Calculations on full-Heusler SnHfNi2 with r2SCAN yield a phonon energy at which the cumulative resistivity at 77 K reaches 50% of its total of 8.7 meV.
With r2SCAN, we obtain for cubic ErPd3S4 (erbium palladium sulfide) (space group Pm-3n) a phonon energy at which the cumulative resistivity at 77 K reaches 50% of its total of 9.1 meV.
Calculations on ZrTi2Ni9 (space group R-3m) with r2SCAN yield a phonon energy at which the cumulative resistivity at 77 K reaches 50% of its total of 20 meV.
Calculations on orthorhombic ZrSi2 (zirconium silicide) (space group Pnma) with r2SCAN yield a phonon energy at which the cumulative resistivity at 77 K reaches 50% of its total of 19 meV.
Calculations on cubic ScZrAl4 intermetallic (space group F-43m) with r2SCAN yield a phonon energy at which the cumulative resistivity at 77 K reaches 50% of its total of 21 meV.
With r2SCAN, we obtain for tetragonal Ag9ZnIn2 intermetallic (space group P4/mmm) a phonon energy at which the cumulative resistivity at 77 K reaches 50% of its total of 8.7 meV.
Calculations on CuInSn (space group F-43m) with PBEsol + spin-orbit coupling yield a phonon energy at which the cumulative resistivity at 77 K reaches 50% of its total of 11 meV.
With r2SCAN, we obtain for epsilon-HfH2 (space group I4/mmm) a phonon energy at which the cumulative resistivity at 77 K reaches 50% of its total of 10 meV.
With r2SCAN, we obtain for rhombohedral La8AsSe3S4 (space group R-3m) a phonon energy at which the cumulative resistivity at 77 K reaches 50% of its total of 12 meV.
With r2SCAN, we obtain for cubic La4RhIn12 intermetallic (space group Im-3m) a phonon energy at which the cumulative resistivity at 77 K reaches 50% of its total of 11 meV.
Calculations on tetragonal LaMgSi2 (lanthanum magnesium silicide) (space group I41/amd) with r2SCAN yield a phonon energy at which the cumulative resistivity at 77 K reaches 50% of its total of 18 meV.
With r2SCAN, we obtain for Ta4CuGe (space group I422) a phonon energy at which the cumulative resistivity at 77 K reaches 50% of its total of 13 meV.
With r2SCAN, we obtain for tetragonal Nb2Si (niobium silicide) (space group I4/mcm) a phonon energy at which the cumulative resistivity at 77 K reaches 50% of its total of 17 meV.
Calculations on rhombohedral ZrNbC2 (zirconium niobium carbide) (space group R-3m) with r2SCAN yield a phonon energy at which the cumulative resistivity at 77 K reaches 50% of its total of 19 meV.
With r2SCAN, we obtain for tetragonal Ir2La3B2N3 (space group I4/mmm) a phonon energy at which the cumulative resistivity at 77 K reaches 50% of its total of 14 meV.
Calculations on orthorhombic SrNiGe (strontium nickel germanide) (space group Pnma) with r2SCAN yield a phonon energy at which the cumulative resistivity at 77 K reaches 50% of its total of 11 meV.
With r2SCAN, we obtain for hexagonal LuAgSi (lutetium silver silicide) (space group P-62m) a phonon energy at which the cumulative resistivity at 77 K reaches 50% of its total of 12 meV.
Calculations on Zr5AlSn3 (space group P63/mcm) with PBEsol + spin-orbit coupling yield a phonon energy at which the cumulative resistivity at 77 K reaches 50% of its total of 11 meV.
With PBEsol + spin-orbit coupling, we obtain for cubic WN (tungsten nitride) (space group Pm-3m) a phonon energy at which the cumulative resistivity at 77 K reaches 50% of its total of 17 meV.
With r2SCAN, we obtain for orthorhombic Ba3Al2Si2 (barium aluminum silicide) (space group Immm) a phonon energy at which the cumulative resistivity at 77 K reaches 50% of its total of 11 meV.
Calculations on hexagonal LaIr3B2 (lanthanum iridium boride) (space group P6/mmm) with r2SCAN yield a phonon energy at which the cumulative resistivity at 77 K reaches 50% of its total of 6.4 meV.
With r2SCAN, we obtain for CrB-type YGe a phonon energy at which the cumulative resistivity at 77 K reaches 50% of its total of 16 meV.
With r2SCAN, we obtain for AlTiN2 (space group P4/mmm) a phonon energy at which the cumulative resistivity at 77 K reaches 50% of its total of 21 meV.
With r2SCAN, we obtain for MgNiGa2 (space group Cmcm) a phonon energy at which the cumulative resistivity at 77 K reaches 50% of its total of 14 meV.
Calculations on tetragonal TaNb2Mo3 intermetallic (space group P4/mmm) with r2SCAN yield a phonon energy at which the cumulative resistivity at 77 K reaches 50% of its total of 20 meV.
Calculations on tetragonal LaPdSb2 (lanthanum palladium antimonide) (space group P4/nmm) with PBEsol + spin-orbit coupling yield a phonon energy at which the cumulative resistivity at 77 K reaches 50% of its total of 3.8 meV.
Calculations on orthorhombic La2Rh3Si5 (lanthanum rhodium silicide) (space group Ibam) with r2SCAN yield a phonon energy at which the cumulative resistivity at 77 K reaches 50% of its total of 11 meV.
Calculations on cubic DyPd2Sn intermetallic (space group Fm-3m) with r2SCAN yield a phonon energy at which the cumulative resistivity at 77 K reaches 50% of its total of 3.6 meV.
Calculations on tetragonal Sc2Rh5ZnB2 (scandium rhodium zinc boride) (space group P4/mbm) with r2SCAN yield a phonon energy at which the cumulative resistivity at 77 K reaches 50% of its total of 14 meV.
Calculations on orthorhombic Sr3Rh8B6 (strontium rhodium boride) (space group Fmmm) with r2SCAN yield a phonon energy at which the cumulative resistivity at 77 K reaches 50% of its total of 16 meV.
Calculations on rhombohedral Ti3Ni4Zn intermetallic (space group R-3m) with r2SCAN yield a phonon energy at which the cumulative resistivity at 77 K reaches 50% of its total of 8.9 meV.
Calculations on hexagonal GaTi4N3 (gallium titanium nitride) (space group P63/mmc) with r2SCAN yield a phonon energy at which the cumulative resistivity at 77 K reaches 50% of its total of 26 meV.